Within r²SCAN, Ni2Al intermetallic in Cmmm, #65 is found to have a calculated density of 7.13 g cm⁻³, an energy relative to competing phases of 22 meV atom⁻¹, a cohesive energy of the solid of 4.79 eV atom⁻¹ and a N(E_F) of 0.46 per eV per atom. In the lab, ScTe (P63/mmc) shows a density of 5.65 g/cm³ (hexagonal, 298 K). NiAs-type ScTe was studied in PBE, where its calculated density equals 5.57 g cm⁻³, its cohesive energy of the solid equals 4.44 eV atom⁻¹ and its N(E_F) equals 0.80 per eV per atom. Within r²SCAN+rVV10, TlMn3O6 in C2/m is found to have a calculated density of 6.20 g cm⁻³, an energy relative to competing phases of 209 meV atom⁻¹ and a cohesive energy of the solid of 4.70 eV atom⁻¹. scandium rhodium boride (ScRh3B) in I4mm, #107 (without spin polarization) was studied in r²SCAN, where its calculated density equals 8.81 g cm⁻³, its cohesive energy of the solid equals 6.01 eV atom⁻¹ and its N(E_F) equals 0.99 per eV per atom. lanthanum iridium boride (LaIrB) in P213, #198 was studied in PBE, where its calculated density equals 10.44 g cm⁻³, its energy relative to competing phases equals 147 meV atom⁻¹, its cohesive energy of the solid equals 6.48 eV atom⁻¹ and its N(E_F) equals 0.93 per eV per atom. Within r²SCAN, magnesium cobalt sulfide (MgCo2S4) in R-3m, #166 is found to have a calculated density of 3.43 g cm⁻³, a cohesive energy of the solid of 3.90 eV atom⁻¹ and a N(E_F) of 0.106 per eV per atom. cesium calcium cadmium selenide (Cs4CaCdSe4) in I-4, #82 was studied in r²SCAN+rVV10, where its calculated density equals 4.42 g cm⁻³, its energy relative to competing phases equals 106 meV atom⁻¹ and its cohesive energy of the solid equals 3.13 eV atom⁻¹. strontium ruthenium oxide (SrRu2O6) in P-31m, #162 was studied in PBE, where its calculated density equals 5.06 g cm⁻³, its energy relative to competing phases equals -61 meV atom⁻¹ and its cohesive energy of the solid equals 5.24 eV atom⁻¹.